First-principles data

CuAuAgSn [F-43m] by r²SCAN+rVV10 (remark: doubtful: it includes the strain energy of another functional's geometry) -> E_mix (ref. Cu2AgSn and Au2AgSn, both Fm-3m) 33.86 meV atom⁻¹
Cu7AuAg4Sn4 [P-43m, #215] by PET-OMat-S (machine-learned potential) (remark: doubtful: the cell and its end members may not have kept one structure) -> E_mix (ref. Cu2AgSn and Au2AgSn, both Fm-3m) 10.24 meV atom⁻¹